Task: estimate the rev-vdW-DF2//r²SCAN+rVV10 result for the etch step (*Ge)(*GeF)2GeF + HF(g) → (*GeF)2GeF2 + *GeH (HF breaking the Ge-Ge back bond) on Ge(110):F (1 F per top Ge) (A_cell = 1.36 nm²) (remark: not checked against measurements).
Answer: energy of adsorption before reaction (negative = favourable) -0.30 eV and energy of the product state with respect to the non-interacting reactants -0.03 eV

Task: estimate the HSE06-D3(BJ)//r²SCAN+rVV10 result for the etch step Br2(g) → Br (on a further Si and a further Si) + Br (on a further Si), with the surface's Si-Si parted (the first reaction of Br2 near the Si-Si back bond of (*Si)2SiBr2; once the site has reacted with 1 HBr) on hydrogen-passivated Si(100)-2×1 surface with one hydrogen atom on each dimer atom (A_cell = 1.18 nm²) (remark: not checked against measurements).
Answer: energy of adsorption before reaction (negative = favourable) -0.46 eV and energy of the product state with respect to the non-interacting reactants -0.75 eV

Task: estimate the HSE06-D3(BJ)//r²SCAN+rVV10 result for the reaction Zr-O-H* + Zr(NMe2)4 → Zr-O-Zr(NMe2)3* + HNMe2 (next cycle's ligand exchange; following O-H* + ZrCl4 → O-ZrCl3* + HCl and then O-ZrCl3* + H2O → O-ZrCl2(OH)* + HCl and then O-ZrCl2(OH)* + H2O → O-ZrCl(OH)2* + HCl and then O-ZrCl(OH)2* + H2O → O-Zr(OH)3* + HCl; the grafted Zr is bonded to one O and one OH of the surface) on (101)-oriented alpha-cristobalite SiO2 with a silanol number of 4.9 OH/nm2 (all single silanols) (A_cell = 1.63 nm²) (remark: not checked against measurements).
Answer: pre-reaction adsorption energy (negative = energetically favorable) -2.00 eV, net energy change from isolated reactants to isolated products -1.53 eV, reaction energy from separated reactants to separated products at the most favorable site found -1.78 eV, E(adsorbed products before desorption) − E(separated reactants) -2.87 eV and energy cost of releasing the product molecule from the surface into the gas phase 1.34 eV

Q: What does rev-vdW-DF2//r²SCAN+rVV10 give for the ligand transfer F* + SOCl2 → Cl* + SOFCl, which hands Cl to a top Si atom (originally bonded to 3 N and 1 F) on β-phase Si3N4(0001) with surface densities of 6.0 nm⁻² for fluorine and 6.0 nm⁻² for NH (1.50 nm² slab cell) (remark: not checked against measurements)?
A: The adsorption energy of the reactant in the initial state, negative when bound is -0.38 eV, the energy of reaction between the separated reactants and the separated products is 0.60 eV, the energy of reaction from the isolated reactants to the adsorbed products, without desorption is 0.38 eV and the reaction energy of the product desorption step is 0.22 eV.

Q: What does RPBE//r²SCAN+rVV10 give for the reaction Zr(NEtMe)4 → Zr(NEtMe)3* + NEtMe* (dissociative adsorption) on bare α-Al2O3(0001) (1.37 nm² cell) (remark: not checked against measurements)?
A: The pre-reaction adsorption energy (negative = energetically favorable) is -2.56 eV, the ΔE from reactants at infinite separation to product is -2.12 eV and the reaction energy from the separated reactants to the product, at the best site found is -2.97 eV.

Task: estimate the rev-vdW-DF2//r²SCAN+rVV10 result for the reaction AsH2C(CH3)3(g) → AsHC(CH3)3* + H* (dissociative adsorption; AsHC(CH3)3 goes to the Ga atom and H to the As atom) at two bonded surface atoms (bare Ga and bare As) on clean GaAs (111)A substrate with the (2×2) surface structure (in-plane supercell area 1.66 nm²) (remark: not checked against measurements).
Answer: ΔE_ads before reaction (negative if bound) -0.60 eV and overall reaction energy, from the separated reactants to the product -0.39 eV

Task: estimate the HSE06-D3(BJ)//r²SCAN+rVV10 with a ωB97M-V cluster correction result for the etch step (*Si)2(*SiCl)GeCl + HCl(g) → (*Si)(*SiCl)GeCl2 + *SiH (HCl breaking the Ge-Si back bond) on (100)-oriented Si0.5Ge0.5 with a 2×1 surface whose dimer atoms each carry one Cl (Ge site with initial bond lengths Ge-Cl 2.16 Å and Ge-Si 2.40, 2.41, 2.46 Å, breaking the 2.41 Å bond, 1.22 nm² cell) (remark: not checked against measurements; one random arrangement of the alloy).
Answer: energy of adsorption before reaction (negative = favourable) -0.15 eV and energy of the product state with respect to the non-interacting reactants 0.30 eV